Calculated properties

ordered In0.25Ga0.75P0.25Sb0.75 in P3m1, trigonal (-3% [1-100] uniaxial strain) was studied in GGA-PBEsol, where its density of states within about 0.2 eV of the Fermi level equals 0.096 states/eV per atom, its energy relative to the unstrained cell equals 5.514 meV/atom and its uniaxial stress, positive in tension equals -2.124 GPa.